With HSE06, we obtain for Ga on Ba's site in tetragonal BaTiO3 (P4mm) (remark: the perfect host is probably unstable at 0 K) a nearest-neighbour Ga–O distance, charge state +1 of 1.89 angstrom, an off-centre displacement of the Ga atom at charge +1 of 1.33 angstrom, a nearest-neighbour Ga–O distance, charge state -1 of 2.43 angstrom and an off-centre displacement of the Ga atom at charge -1 of 0.39 angstrom.
With r2SCAN+rVV10, we obtain for MeSO3H adsorbed on bare α-MoO3(010) (coverage 0.77 per nm², intact) (remark: not checked against measurements) an E_ad (negative values indicate attraction to the surface) of -0.61 eV.
With r2SCAN ΔSCF on r2SCAN+rVV10 geometries, we obtain for a C atom (in C4F4; bonded to 2 C and F) of reacted hexafluorobutadiene (split into C4F4 (on O and Zr) and 2 × F (on Zr)) on clean monoclinic ZrO2(-111) surface (coverage 0.75 per nm²) (remark: its lab check passed, but had no case like this; other products may be lower) a BE(C 1s) relative to E_vac of the surface prior to adsorption (single-line experimental calibration) of 292.40 eV.
Calculations on an O vacancy (charge +1; the missing O was bonded to 1 In, 1 Ga and 2 Zn; nearest metals Zn at 2.2 Å, Ga at 2.3 Å, In at 2.5 Å, Zn at 2.7 Å and Zn at 2.9 Å) in In-Ga-Zn oxide (amorphous, 1:1:2 metal atomic ratio) with HSE06 (remark: not checked against measurements; a learned potential made the glass) yield an energy with respect to the mean of the two adjacent charge states (positive means this state is never stable) of 0.42 eV.